## reaction Al(CH3CH(CH2)CH3)2(CH2CHCH2)* → Al(CH3CH(CH2)CH3)(CH2CHCH2)* + CH3CH(CH2)CH3* on Al/Co-terminated CoAl(110)
harmonic transition-state theory on RPBE//rev-vdW-DF2 results
log10 of the reverse rate coefficient in s⁻¹ per surface site at 300 °C, for unit coverages of the reacting species: 3.2
log10 of the reaction probability per gas-surface collision at 300 °C: -3.3

## the gas-phase dissociation RuHF3 → RuF3 + H
B2GP-PLYP-D3(BJ)//ωB97X-D3(BJ) results
remark: not checked against measurements; a ground state's spin is unsure
bond strength (BDE, 0 K): 2.23 eV

## monoclinic HfO2 (P2_1/c), nitrogen–silicon defect pair (N_i–Si_Hf), charge 0, spin 1/2, about C1 symmetry, nucleus: Hf with 7 O at 2.00 to 2.19 Å, 3.07 Å from the atom with the most spin
r²SCAN on HSE06 geometries results
remark: this charge is never the stable one; the isotropic part lacks core polarization
isotropic component of the ¹⁷⁷Hf hyperfine tensor: 19.5 MHz
axial part (A∥ − A_iso)/2 of the ¹⁷⁷Hf hyperfine tensor: 2.44 MHz

## amorphous InZnO_x (In/Zn = 5/1), H atom (neighbours Zn at 1.85 Å (which has 4 O); nearest O at 2.18 and 2.38 Å) with the most spin in its sphere at interstitial H (charge 0; as H on metal; nearest metals Zn at 1.9 Å, Zn at 2.8 Å, Zn at 3.0 Å, In at 3.0 Å and In at 3.1 Å)
HSE06 on r²SCAN geometries results
remark: a learned potential made the glass; this form is never the stable one in HSE06
s-channel spin population in the atom's projector augmented-wave sphere: 0.305 electrons

## Cu (Fm-3m), substitutional cobalt dopant (CoCu)
PBEsol results
local magnetic moment of the Co defect atom, positive when parallel to the cell's total moment: 1.19 Bohr magnetons

## Heusler ScNi2Ga
RPBE + Boltzmann transport with electron-phonon scattering results
remark: the same calculation in r2SCAN missed its lab check on Hall coefficients for a constant mean free path
ordinary Hall effect (OHE) coefficient at 295 K (weak field, negative for electrons): 0.996 ×10⁻¹⁰ m³/C
phonon-limited Hall mobility μH at 295 K: 4.7 cm²/Vs

## pristine surface of amorphous InGaZnO4, Cl atom (bonded to Ti, and to In of the surface) of intact adsorbed TiCl4, surface concentration Γ = 0.86 nm⁻²
PBEsol ΔSCF on r²SCAN+rVV10 geometries results
remark: its lab check passed, but had no case like this; one small patch, and a learned potential made the glass
Cl 2p3/2 XPS peak position on a binding-energy scale zeroed at the adsorbate-free surface's vacuum level and calibrated with one measured line: 204.65 eV

## sulfur impurity at the CSL Σ5 (210)[001] symmetric tilt boundary in fcc iridium, one solute per 0.83 nm² of boundary area
PBEsol results
remark: only its sign in r2SCAN was checked against measurements; the fracture surfaces are metastable
effect of solute on work of separation, per solute atom, Rice-Wang (positive = cohesion-enhancing, negative = embrittling), ground-state solute site on either fracture surface: -3.46 eV

## fluorinated α-Al2O3 (0001) surface, bridging F density 15.3 nm⁻², following replacement of 0.7 O nm⁻² at 2 F per O, 1.37 nm² supercell
r²SCAN+rVV10 results
remark: a rebuilt layer, which a real surface needn't reach
mean net atomic charge (Bader) before modification, surface Al that gains 1 added F neighbors: 2.60 e
mean Bader charge of surface Al bonded to 1 added F, after modification: 2.61 e
mean back-bond length before the modification step for surface aluminum that takes up 1 added F (only bonds to fluorine and oxygen that remain intact): 1.900 Å
post-modification mean length of intact back-bonds to F and O at surface Al sites with 1 added F: 1.872 Å

## the gas-phase dissociation MoO2F → MoO2 + F
PBE0-D3(BJ)//ωB97X-D3(BJ) results
remark: not checked against measurements
bond strength (BDE, 0 K): 5.74 eV

## B at the coincidence interface of Ru(0001) with β-Si3N4(0001), substituting on the most compressed Ru site, one solute atom per 1.58 nm², matched at 25:3 surface cells, rotated by 30°, Si3N4 strained by 2.6% and 2.6%
r2SCAN results
remark: not checked against measurements; an idealized interface, with no sites tried inside the Si3N4; the solute relaxes over 1 Å off that site
segregation energy with respect to the interstitial solute in bulk Ru (negative if bound): -0.68 eV

## gaseous BMe(AsH3), name: (arsine)(methyl)boron
B2GP-PLYP-D3(BJ)//ωB97X-D3(BJ) results
remark: a ground state's spin is unsure
singlet-to-triplet electronic energy change: 0.27 eV